Calculated properties

crystal  case  functional  remark  areal density of contacts from the film's Al to the electrode's Pt [per nm²]  shortest length of contacts from the film's Al to the electrode's Pt [Å]  mean length of contacts from the film's Al to the electrode's Pt [Å]  areal density of contacts from the film's Sc to the electrode's Pt [per nm²]  shortest length of contacts from the film's Sc to the electrode's Pt [Å]  mean length of contacts from the film's Sc to the electrode's Pt [Å]
Pt(111)/w-Al₀.₆₇Sc₀.₃₃N(0001)/Pt(111) capacitor in short circuit  8 cation planes thick, ordered alloy with zigzag chains of the rarer cation, fcc Pt strained to fit the film, single domain, with In in place of all the outermost cations at its top interface, polarized away from the top interface, at the interface that the polarization points toward  r2SCAN+rVV10  not checked against measurements; an interface reacted  10.9  2.52  2.69  14.5  2.69  3.15